{"formula": "single interstitial Al atom in a-Ta50C25N25", "case": "inserted into the largest voids, then relaxed, average over sites", "xc": "r2SCAN", "remark": "not checked against measurements; a learned potential made the glass; the glass settled further at some sites", "insertion energy relative to bulk Al [eV]": 0.20}
{"formula": "rhombohedral lithium niobate", "sg": "R3c, No. 161", "case": "ruthenium-on-lithium substitution (Ru_Li)", "xc": "DD-RSH-CAM", "photoluminescence linewidth at 300 K for recombination of a valence-band hole with the defect in charge state +2 [eV]": 0.71}
{"formula": "diamond cubic Si", "sg": "Fd-3m", "case": "Au on Si's site next to interstitial O, charge +1, atom: Si with 1 O at 1.63 Å, 2 Si at 2.33 Å and 1 Au at 2.42 Å, 1.6 Å from the defect", "xc": "r2SCAN ΔSCF", "remark": "such values missed their lab check; one k-point can split like atoms by about 0.3 eV; the frozen core may make Si's shifts 10 to 20% too large; less sure, as charge may have moved towards the hole", "EB(Si 2p) − EB(Si 2p, perfect crystal) [eV]": 1.00, "screening contribution to the Si 2p binding-energy shift with respect to the pristine crystal [eV]": -0.02}
{"formula": "gas-phase reaction Zr(MeCp)2Me(OMe) + H2O → Zr(MeCp)2Me(OH) + MeOH", "xc": "PBE0-D3(BJ)", "remark": "not checked against measurements", "ΔH_rxn at 298 K [kJ mol⁻¹]": 12.8, "reaction entropy at a temperature of 298 K and a pressure of 1 bar [J/(mol K)]": 13}
{"formula": "the reactant complex of the gas-phase abstraction MoH2Cp2 + NH2 → MoHCp2 + NH3", "case": "doublet", "xc": "PW6B95-D3(BJ)//ωB97X-D3(BJ)", "remark": "not checked against measurements", "ΔH_298 with respect to the isolated reactants [kJ mol⁻¹]": -14.5}
{"formula": "elementary step SiHI2* → SiHI* + I* on the Si-terminated (011) surface of IrSi (axes b < a < c)", "xc": "harmonic transition-state theory on r2SCAN+rVV10//rev-vdW-DF2", "remark": "the same calculation in rev-vdW-DF2 missed its lab check on barriers", "log10 of the forward rate constant in s⁻¹ at 200 °C": 11.9, "log10 of the forward rate constant in s⁻¹ at 300 °C": 12.0, "log10 of the forward rate constant in s⁻¹ at 400 °C": 12.1, "log10(k_rev/s⁻¹) at 300 °C, per site at unit coverages": 7.7}
{"formula": "the aqueous cleavage of the Si-N bond of Si(OH)3-NH2 (a cluster model of silicon nitride) by OH⁻", "case": "4 further explicit waters, etchant at 1 mol/L, associative path", "xc": "PBE0-D3(BJ)/SMD//B3LYP-D4", "remark": "this method missed its lab check; ωB97M-V's Si-N barriers are far below those from measured etch rates", "Gibbs energy of activation at 25 °C taken as the largest increase from the reactants or any preceding minimum [kJ mol⁻¹]": 54.7, "log10 of the pseudo-first-order Eyring rate constant per bond in s⁻¹ at 25 °C and 1 mol/L etchant": 3.2}
{"formula": "surface reaction SiCl2(ads) → SiCl(ads) + Cl(ads) on C49-TiSi2(021) with Si termination (lattice parameters a < c < b)", "xc": "optB88-vdW//rev-vdW-DF2", "remark": "not checked against measurements", "reaction energy with each species adsorbed separately [eV]": -0.60}
{"formula": "clean Cu(111) surface", "case": "TiBr4 adsorbed, slab cell with a surface area of 0.88 nm²", "xc": "rev-vdW-DF2//r2SCAN+rVV10", "remark": "this method missed its lab check on desorption", "E_ads of the molecule (negative = bound) [eV]": -1.31}
{"formula": "nickel monoaluminide (NiAl)", "sg": "Pm-3m, No. 221", "case": "off-center N_Ni paired with off-center O_Ni, CsCl structure, 108-atom host supercell", "xc": "RPBE on rescaled r2SCAN geometries", "remark": "not checked against measurements; may include binding to the vacancies beside the guests; the two sharing one site, which wasn't tried, may be lower; the interaction reaches far, so further shells and periodic images may matter; only an order of magnitude, with no vibrational entropy", "log₁₀ K_pair at 100 °C (dilute-limit equilibrium ratio of pair concentration to the product of isolated-solute concentrations, all per host atom)": 16.2, "log₁₀ K_pair at 400 °C (dilute-limit equilibrium ratio of pair concentration to the product of isolated-solute concentrations, all per host atom)": 8.8}
{"formula": "clean (10-10) facet of GaN", "case": "ordered monolayer of the thiol C8H18S (R-SH → RS* + H*, R = octyl, H* on a surface anion), 4.06 molecules/nm², 2 per cell", "xc": "r2SCAN+rVV10 on rev-vdW-DF2 geometries", "remark": "this kind of calculation missed its lab check; such changes were mostly too negative", "WF shift vs. uncoated substrate (flat-band vacuum-level step) [eV]": -0.81}
{"formula": "the Σ5 (430)/(100)[001] asymmetric tilt grain boundary in bcc Ta", "xc": "PBEsol + Landauer transport", "remark": "the same calculation in r2SCAN missed its lab check", "resistance–area product (RA) [fΩ m²]": 0.722, "⟨R⟩ for electrons impinging from the (430) grain [%]": 55.8, "⟨R⟩ for electrons impinging from the (100) grain [%]": 57.0, "area-normalised Landauer conductance, G/A [×10¹⁵ S/m²]": 0.7810}
{"formula": "clean Ru(0001) surface", "case": "B atom (bonded to 3 Cl, and to 3 Ru of the surface) of intact adsorbed BCl3, surface coverage 0.99 nm⁻²", "xc": "r2SCAN ΔSCF on r2SCAN+rVV10 geometries", "remark": "not checked against measurements; at best metastable, as a reacted form is lower", "B 1s CLS relative to B coordinated to 3 Cl in an isolated BCl3 molecule, with the pre-adsorption surface work function added [eV]": -3.17, "B 1s BE shift due to initial-state effects, relative to B with bonds to 3 Cl in BCl3 vapor, with the adsorbate-free surface's WF added [eV]": 0.07, "screening contribution to the B 1s binding energy shift with respect to B bound to 3 Cl in gaseous BCl3, with the work function of the adsorbate-free surface added [eV]": -3.24}
{"formula": "Zn and Si co-doped wurtzite Al0.67Sc0.33N (8.33% and 8.33% of cation sites, respectively)", "case": "zero pressure, one Al24Sc16Si4Zn4N48 SQS, single-domain state", "xc": "r2SCAN", "remark": "not checked against measurements", "piezoelectric constant e33 [C/m²]": 2.37, "piezoelectric constant e31 [C/m²]": -0.68, "piezoelectric constant e15 [C/m²]": -0.26, "effective e31 of a clamped film [C/m²]": -2.10}
{"formula": "elementary step SiHN(CH3)2* → N(CH3)2* + SiH* on Ni-terminated δ-phase Ni2Si(100) (b < a < c setting)", "xc": "rev-vdW-DF2", "N-Si bond length in the transition state (breaking bond) [Å]": 2.86, "abs(ν_imag) at the TS, rigid slab [cm⁻¹]": 184, "net charge on the adsorbate at the saddle point (Bader partitioning) [e]": -0.33, "ΔZPE‡ (forward) [eV]": -0.05}
{"formula": "the gas-phase reaction Zn(acac)2(NH3) → Zn(acac)2 + NH3", "case": "acac: acetylacetonato", "xc": "r2SCAN-D4//PBE0-D3(BJ)", "remark": "not checked against measurements", "bond dissociation enthalpy, ΔH_298 [kJ mol⁻¹]": 35.5}
{"formula": "adsorbed Ir(CH2CHCH2)3 on IrAl(110) (mixed Al/Ir termination, CH2CHCH2 precoverage 2.8 nm⁻²)", "case": "lateral cell area: 1.79 nm²", "xc": "r2SCAN+rVV10//rev-vdW-DF2", "remark": "the same calculation in rev-vdW-DF2 missed its lab check on clean surfaces", "energy of adsorption (negative = exothermic) [eV]": -0.72}
{"formula": "quartz (silica)", "sg": "P3221, No. 154", "case": "aluminum–vacancy complex (Al_Si–V_O), charge 0, spin 1/2, about C1 symmetry, nucleus: Al with 3 O at 1.67 to 1.69 Å, part of the defect, 3.09 Å from the atom with the most spin", "xc": "DD-PBE0 on HSE06 geometries", "remark": "this charge is never the stable one", "²⁷Al nuclear quadrupole coupling constant (NQCC) [MHz]": 27.2, "Voronoi spin population of the atom [electrons]": 0.157}
{"formula": "ZrF4(-111) in the β phase", "case": "reaction Zr* + 4 F* + TMEDA(g) → Zr vacancy + ZrF4(TMEDA)(g) (TMEDA = tetramethylethylenediamine) at a top Zr atom (originally bonded to 6 F), A = 1.80 nm² per surface cell", "xc": "RPBE//r2SCAN+rVV10", "remark": "not checked against measurements", "overall ΔE per removed atom [eV]": -0.38}
{"formula": "O at the Σ3 (111)[1-10] symmetric tilt grain boundary in bcc Mo", "case": "with 1.45 solute atoms per square nanometre", "xc": "RPBE", "remark": "the same calculation in r2SCAN missed its lab check", "impurity segregation energy at its preferred segregation site, relative to its preferred site in bulk molybdenum (negative if bound) [eV]": -2.37}
{"formula": "non-crystalline In–Ga–Zn oxide with [In]:[Ga]:[Zn] = 1:3:6", "case": "O atom (neighbours Ga at 1.92 Å (which has 4 O), Zn at 1.96 Å (4 O), In at 2.09 Å (5 O); 1.95 Å from the defect) at an O vacancy (charge +1; the missing O was bonded to 1 In, 2 Ga and 1 Zn; nearest metals Ga at 1.7 Å, Zn at 1.9 Å, In at 2.5 Å, Ga at 2.7 Å and Ga at 3.0 Å)", "xc": "LAK on r2SCAN geometries", "remark": "a learned potential made the glass; it may ionize in a larger cell; this form is never the stable one in HSE06", "s-orbital spin population in the atom's PAW sphere [electrons]": 0.011, "p component of the local spin magnetization in the PAW sphere [electrons]": 0.036}
{"formula": "initially bare rutile TiO2(110), after adsorbing 1.7 HF per nm²", "case": "1.15 nm² cell", "xc": "r2SCAN+rVV10", "remark": "a rebuilt layer, which a real surface needn't reach; sensitive to the slab's thickness", "vacuum level offset between the modified and unmodified surfaces (modified minus unmodified), referenced to the bulk-like region of the slab [eV]": 0.02}
{"formula": "gas-phase ligand-exchange reaction MoOCl3 + SiH(CH3)3 → MoH(O)Cl2 + SiCl(CH3)3", "xc": "PBE0-D3(BJ)//ωB97X-D3(BJ)", "remark": "not checked against measurements", "ΔrH(298 K) [kJ mol⁻¹]": -24.9}
{"formula": "(001) surface of SnF4", "case": "reaction SnCl3* + F* → Sn vacancy + SnFCl3(g) at a top Sn atom (originally bonded to 6 F), A = 1.65 nm² per surface cell", "xc": "ωB97M-V//r2SCAN+rVV10", "remark": "not checked against measurements; a state may be metastable", "etch product desorption energy [eV]": 2.57}
{"formula": "CH3C(CH2)NCCH3(ads) → CH3C(CH)NCCH3(ads) + H(ads) on Si-terminated CoSi2(111)", "xc": "rev-vdW-DF2", "remark": "not checked against measurements", "reaction energy with each species adsorbed separately [eV]": -0.22}
{"formula": "a-Si3N4 surface bearing 4.3 NH2 groups and 4.3 NH groups per nm²", "case": "reaction [CH3O3S]* + Mo(CO)6 → [CH3O3S]Mo(CO)5* + CO at a full inhibitor layer of methanesulfonic acid (bound by MeSO3H + NH2* → CH3SO3* + NH3; 3.4 per nm²), less one molecule per cell,, 1.16 nm² surface unit cell, gas-phase pressure of 10 Pa", "xc": "transition-state theory on ωB97M-V//r2SCAN+rVV10", "remark": "not checked against measurements; its edge-sharing tetrahedra may be unusually reactive; one patch of a glass that a learned potential made; the slab has a lower form; with estimated vibrations", "base-10 logarithm of the per-site net rate in s⁻¹ at 150 °C, assuming no competing reactions": -10.1, "base-10 logarithm of the per-site net rate in s⁻¹ at 250 °C, assuming no competing reactions": -8.1, "base-10 logarithm of the per-site net rate in s⁻¹ at 350 °C, assuming no competing reactions": -6.7}
{"formula": "single Pt atom on freestanding h-BN monolayer with a 21.8° tilt grain boundary of pentagon-heptagon (5-7) pairs containing B-B bonds", "xc": "RPBE on r2SCAN+rVV10 geometries", "remark": "not checked against measurements", "activation energy for passing through the sheet from above, starting from the landing site [eV]": 3.29, "out-of-plane diffusion barrier across the sheet from the bottom side, from the landing site [eV]": 3.33}
{"formula": "Σ3(44-5)/(-2-27)[1-10] asymmetric tilt GB in bcc W", "xc": "LAK + Landauer transport", "remark": "the same calculation in r2SCAN missed its lab check", "resistance–area product (RA) [fΩ m²]": 1.35, "⟨R⟩ for electrons impinging from the (44-5) grain [%]": 49.4, "⟨R⟩ for electrons impinging from the (-2-27) grain [%]": 51.0, "area-normalised Landauer conductance, G/A [×10¹⁵ S/m²]": 0.3717}
{"formula": "amorphous In-Ga-Zn oxide (In:Ga:Zn = 1:1:4)", "case": "O atom (bonded to 3 In and 1 Zn; 2.92 Å from the defect) at an O vacancy (charge 0; the missing O was bonded to 4 Zn; nearest metals Zn at 1.5 Å, Zn at 1.8 Å, Zn at 1.9 Å, Zn at 3.2 Å and Zn at 3.3 Å)", "xc": "LAK on r2SCAN geometries", "remark": "such values missed their lab check; a learned potential made the glass", "nuclear quadrupole coupling constant C_Q of ¹⁷O [MHz]": 3.01}
{"formula": "gaseous CF3CHFCHF", "xc": "ωB97M-V//ωB97X-D3(BJ)", "remark": "not checked against measurements", "adiabatic electron affinity (AEA) for forming the rearranged anion [eV]": 2.69}
{"formula": "bare (100) face of TiN", "case": "reaction MoCl5 → MoCl4* + Cl* at a full inhibitor layer of ethanol (bound by EtOH → C2H5O* + ½ H2; 6.7 per nm²), slab cell with a surface area of 1.78 nm²", "xc": "r2SCAN+rVV10", "remark": "not checked against measurements; an unconfirmed saddle", "energy of the transition state with respect to the separated reactants [eV]": -0.92, "TS energy on the inhibited surface relative to that on the uninhibited surface, each at its best site [eV]": 4.71}
{"formula": "H2O adsorbed on chlorinated α-Al2O3(0001), with 5.1 terminal Cl and 5.1 bridging OH per nm²", "case": "intact molecule, surface coverage 0.73 nm^-2", "xc": "ωB97M-V//r2SCAN+rVV10", "remark": "not checked against measurements", "adsorption energy, defined as E(adsorbate/surface) − E(surface) − E(free adsorbate) [eV]": -0.80}